Calculated properties

Formula  Case  Functional  Remark  Result
amorphous ternary oxide containing indium and gallium in a mole ratio of 2 to 1  In atom (bonded to 5 O; to 6 O without the defect; 3.73 Å from the defect) at an O vacancy (charge +2; the missing O was bonded to 2 In and 1 Ga; nearest metals Ga at 2.0 Å, In at 2.3 Å, In at 2.6 Å, Ga at 2.9 Å and Ga at 3.7 Å)  LAK on r2SCAN geometries  such values missed their lab check, which had only other elements; a learned potential made the glass  quadrupole coupling C_Q of ¹¹⁵In 284 MHz
amorphous ternary oxide containing indium and zinc in a mole ratio of 5 to 1  In atom (bonded to 5 O; to 6 O without the defect; 2.98 Å from the defect) at interstitial H (charge -1; as a hydroxyl; nearest metals In at 2.6 Å, In at 3.0 Å, In at 3.0 Å, In at 3.3 Å and In at 3.3 Å)  DFT (r2SCAN)  such values missed their lab check, which had only other elements; a learned potential made the glass; the structure isn't a minimum in HSE06; it may ionize in a larger cell; metals trap two of the electrons, and in HSE06 such forms are almost never as stable as charge +1; includes a lasting rearrangement of the glass  quadrupole coupling C_Q of ¹¹⁵In -311 MHz; field-gradient asymmetry η 0.73